[r²SCAN] amorphous In-Zn mixed oxide with a molar In-to-Zn ratio of 1:2, O atom (bonded to 2 In and 2 Zn; 3.64 Å from the defect) at interstitial H (charge -1; as a hydroxyl; nearest metals Zn at 2.2 Å, Zn at 2.2 Å, Zn at 2.6 Å, In at 2.7 Å and In at 2.9 Å) (remark: such values missed their lab check; a learned potential made the glass; it may ionize in a larger cell; metals trap two of the electrons, and in HSE06 such forms are almost never as stable as charge +1): NQCC C_Q for ¹⁷O = 2.73 MHz, quadrupolar asymmetry parameter ηQ = 0.23
[r²SCAN+rVV10//rev-vdW-DF2] MoCl4* dissociation to MoCl3* + Cl* on NH/Mo(321) with 12.6 NH species/nm², 1.11 nm² cell (remark: the same calculation in rev-vdW-DF2 missed its lab check on clean surfaces' barriers; any barrier to entering the layer is left out): transition-state level on the energy profile, with the gas-phase reactant as zero = -3.91 eV
[GGA-PBEsol] Ru6 cluster adsorbed on monolayer MoTe2, lowest form found, unreacted with the surface (remark: the same calculation in r2SCAN+rVV10 missed its lab check; rests on an intact structure that is metastable against reacting with the surface; its magnetic state differs between methods): energy per atom relative to the bulk metal = 2.74 eV, binding energy per atom relative to free atoms (positive = bound) = 5.02 eV, energy cost of dividing into two surface-bound clusters with 4 and 2 atoms = 2.92 eV, energy cost of dividing into two surface-bound clusters with 3 and 3 atoms = 3.78 eV
[rev-vdW-DF2//r²SCAN+rVV10] otherwise clean (10-10)-oriented GaN surface, reaction H2O(g) + Cl* → OH* + HCl(g) (exchange with a surface group; the molecule's H atom bonds to the surface group's Cl atom, and the rest of the molecule stays on the surface) at a surface Ga atom, a neighbouring N bears H, 1.32 nm² cell (remark: not checked against measurements): E_ads before reaction (negative = bound) = -1.56 eV, reaction energy after desorption of the gaseous product, relative to the separated reactants = 0.95 eV